crystal  symmetry  system  functional  remark  result
Y$_7$Au$_2$Te$_2$  Imm2  $\mathrm{Cl_{Te}}$ (8-fold site), 1 of 6 replaced  r²SCAN-L  -  near-Fermi-level density of states (DOS, window half-width ≈ 0.4 eV) 0.936 states/eV per atom
Mg$_3$Y$_2$Cu  R$\bar{3}$m  neutral $\mathrm{Mg_{Cu}}$, 24-site supercell, all Δμ = 0 relative to the elemental phases  DFT-LDA  doubtful: it includes the strain energy of another functional's geometry  formation energy E$_f$ -0.5 eV
TiCo$_2$Al$_5$  I4/mmm  neutral $\mathrm{Va_{Al}}$ (13-fold site), supercell of 32 atoms  HSE06 hybrid DFT  -  near-Fermi-level density of states (DOS, window half-width ≈ 0.4 eV) 0.342 states/eV per atom
MgSc5Pt4  P4/mmm  -  PET-MAD-S 1.6 (machine-learned potential)  without LO-TO splitting  ω$_{max}$(Γ) 285 cm^-1
La$_6$In$_2$CO  Fm$\bar{3}$m  -  OFR2  -  near-Fermi-level density of states (DOS, window half-width ≈ 0.4 eV) 0.555 states/eV per atom
Cd3Pb2Sn3S8  Pmm2  -  r2SCAN meta-GGA  -  Pb$_5$Sn$_3$S$_8$–Cd$_5$Sn$_3$S$_8$ mixing energy (Pmm2 endmembers as reference) 31.25 meV atom⁻¹
hexagonal LiO  -  $\mathrm{Co_{Li}}$ (site 1 of 2), 1 of 36 replaced  DFT (PBEsol)  -  total magnetization of the cell 2 μB; largest local spin magnetic moment μ$_{spin}$ 1.718 μB
Ti2PtNi2  P4/mbm  (100) surface, 10.1 Å film  HSE06 hybrid DFT  doubtful: it includes the strain energy of another functional's geometry  surface energy γ 2.5 J m⁻²
hexagonal MgB$_2$  -  $\mathrm{Zn_{Mg}}$, 1 of 24 replaced  HISS  -  near-Fermi-level density of states (DOS, window half-width ≈ 0.4 eV) 0.152 states/eV per atom
SrNiCu2  R-3m  (10-10) surface, 4.7 Å film  WC  -  vacuum work function 2.7 eV
Ca3Zn2As4  C2/m  (010) surface, 4.1 Å film  HSE06 hybrid DFT  -  calculated E$_g$ (direct) 1.249 eV
RbLi2YCl6(11-20) slab  R-3, No. 148  6.5 Å film  DFT (PBEsol)  -  conduction band minimum below the vacuum level 2.4 eV